First-principles data

| formula | system | theory | remark | result |
|---|---|---|---|---|
| hydrogen-terminated germanium (111) with one Ge-H bond per top-layer atom | etch step (*Ge)SiH2(OH) + HCl(g) → *GeH + SiH2Cl(OH)(g) (HCl breaking the last Si-Ge back bond), 1.25 nm² surface cell | transition-state theory on HSE06-D3(BJ)//r2SCAN+rVV10 | r2SCAN+rVV10 missed its lab check on barriers | decadic logarithm of the barrier-crossing frequency per vacant site in s⁻¹ from the gas at 1 Torr and 25 °C -15.5; decadic logarithm of the barrier-crossing frequency per vacant site in s⁻¹ from the gas at 1 Torr and 250 °C -7.8; decadic logarithm of the barrier-crossing frequency per vacant site in s⁻¹ from the gas at 1 Torr and 600 °C -3.6; base-10 logarithm of the first-order rate constant in s⁻¹ for reaction of the adsorbed reactant at 25 °C -10.6; base-10 logarithm of the first-order rate constant in s⁻¹ for reaction of the adsorbed reactant at 250 °C -0.9; base-10 logarithm of the first-order rate constant in s⁻¹ for reaction of the adsorbed reactant at 600 °C 4.3 |
| α-cristobalite SiO2(101) with 4.9 single silanols per nm² | reaction O-SiHMe(OEt)* + O3 → O-SiH(OEt)(OOOMe)* (oxidant's insertion; following O-H* + SiHMe(OEt)2 → O-SiHMe(OEt)* + EtOH; the grafted Si is bonded to one O of the surface), 1.63 nm² cell | transition-state theory on ωB97M-V//r2SCAN+rVV10 | not checked against measurements; a lower path may exist; one determinant describes ozone poorly | log10 of the number of barrier crossings per second per free site from the gas at 1 Torr, 100 °C -12.0; log10 of the number of barrier crossings per second per free site from the gas at 1 Torr, 200 °C -9.1; log10 of the number of barrier crossings per second per free site from the gas at 1 Torr, 300 °C -7.2; log10 of the number of barrier crossings per second per free site from the gas at 1 Torr, 400 °C -5.8; log₁₀ of the first-order rate constant for reaction from the adsorbed state, in s⁻¹, at 100 °C -5.0; log₁₀ of the first-order rate constant for reaction from the adsorbed state, in s⁻¹, at 200 °C -1.6 |